Calculated properties

Calculations on Hf8C5N3 in R-3m with r²SCAN yield an a-axis length of 6.505 Å and a unit-cell edge length c of 15.94 Å.
With AM05, we obtain for a neutral Ni vacancy (V_Ni) (next to 4 Fe and 8 Ni) in Ni5Co4Fe4 in I4/m (supercell size: 26 atoms, reference: pure elements) (remark: doubtful: it includes the strain energy of another functional's geometry) a formation energy of 2.10 eV.